DFT results

## monoclinic Cd4Zn2SeS3Te2 [C2], -1.5% biaxial strain in the (001) plane
HSE06 hybrid DFT results
maximum first-shell Se–neighbour separation r_max: 2.643 Å
strain along the (001) plane normal: 1.875 %

## orthorhombic Sc2Se3 [Pnma], +1.5% biaxial strain in the (001) plane
HSE06 hybrid DFT results
maximum first-shell Se–neighbour separation r_max: 3.087 Å
strain along the (001) plane normal: -1.352 %

## TeSe2 [C2/m], -1.5% biaxial strain in the (100) plane
rev-vdW-DF2 results
maximum first-shell Se–neighbour separation r_max: 2.412 Å

## monoclinic Se2S [C2], -0.5% biaxial strain in the (010) plane
HSE06+D3 results
maximum first-shell Se–neighbour separation r_max: 2.345 Å

## monoclinic CdHgSeTe [Pm], +1.6% uniaxial strain along [001]
r2SCAN meta-GGA results
maximum first-shell Se–neighbour separation r_max: 2.740 Å
mean transverse strain ε_trans: -0.573 %

## orthorhombic MgZn3S3Se [Amm2]
r2SCAN meta-GGA results
maximum first-shell Se–neighbour separation r_max: 2.459 Å

## monoclinic Se [C2/m], at 3 GPa
r²SCAN+D3(BJ) results
maximum first-shell Se–neighbour separation r_max: 2.154 Å
relative volume variation: -13.57 %

## MoSSe [Cm], +0.75% biaxial strain in the (100) plane
r²SCAN+D3(BJ) results
maximum first-shell Se–neighbour separation r_max: 2.536 Å
strain along the (100) plane normal: -0.430 %

## monoclinic ordered Sn0.5Ge0.5Se2 [C2/m], +1.5% biaxial strain in the (100) plane
r²SCAN+D3(BJ) results
maximum first-shell Se–neighbour separation r_max: 2.714 Å
strain along the (100) plane normal: -1.393 %

## Cu2InGaSe2S2 [Fmm2], -1.5% uniaxial strain along [010]
r2SCAN meta-GGA results
maximum first-shell Se–neighbour separation r_max: 2.582 Å
mean transverse strain ε_trans: 0.454 %

## monoclinic Ca6Se3O2 [C2/m], +1% biaxial strain in the (001) plane
r2SCAN meta-GGA results
maximum first-shell Se–neighbour separation r_max: 2.929 Å
strain along the (001) plane normal: -0.545 %

## Mg3Zn3S2Se4 [Cm], +2% uniaxial strain along [010]
HSE06 hybrid DFT results
maximum first-shell Se–neighbour separation r_max: 2.592 Å
mean transverse strain ε_trans: -0.643 %

## Ba2PbSnSe3S [Pm], +1% uniaxial strain along [001]
DFT (PBEsol) results
maximum first-shell Se–neighbour separation r_max: 3.264 Å
mean transverse strain ε_trans: -0.338 %

## monoclinic Te2SeSO8 [Cm], +2% biaxial strain in the (010) plane
r2SCAN meta-GGA results
maximum first-shell Se–neighbour separation r_max: 1.721 Å
strain along the (010) plane normal: -0.172 %

## orthorhombic ordered MgS0.2Se0.8 [Immm], +3.6% uniaxial strain along [010]
r2SCAN meta-GGA results
maximum first-shell Se–neighbour separation r_max: 2.806 Å
mean transverse strain ε_trans: -0.759 %

## monoclinic WMo2S2Se4 [Cm], +1.2% uniaxial strain along [010]
r²SCAN+D3(BJ) results
maximum first-shell Se–neighbour separation r_max: 2.534 Å
mean transverse strain ε_trans: -0.277 %

## Pb2Sn2SSe3 [Pmm2], +1.5% uniaxial strain along [010]
r2SCAN meta-GGA results
maximum first-shell Se–neighbour separation r_max: 3.229 Å
mean transverse strain ε_trans: -0.096 %

## orthorhombic Cu2GeSSe2 [Cmc2_1], +1.2% biaxial strain in the (010) plane
r2SCAN meta-GGA results
maximum first-shell Se–neighbour separation r_max: 2.448 Å
strain along the (010) plane normal: -0.895 %

## orthorhombic Sb2Se3 [Pnma], -3% biaxial strain in the (010) plane
HSE06+D3 results
maximum first-shell Se–neighbour separation r_max: 2.771 Å
strain along the (010) plane normal: 1.389 %

## orthorhombic Hg2ZnSeTe2 [Imm2], -1.2% uniaxial strain along [100]
r2SCAN meta-GGA results
maximum first-shell Se–neighbour separation r_max: 2.702 Å
mean transverse strain ε_trans: 0.394 %

## monoclinic InGa2Te2Se [Cm], +3% biaxial strain in the (001) plane
r²SCAN+D3(BJ) results
maximum first-shell Se–neighbour separation r_max: 2.681 Å
strain along the (001) plane normal: -1.511 %

## α-SnSe, -1.6% uniaxial strain along [100]
r²SCAN+rVV10 results
maximum first-shell Se–neighbour separation r_max: 2.765 Å
mean transverse strain ε_trans: 0.438 %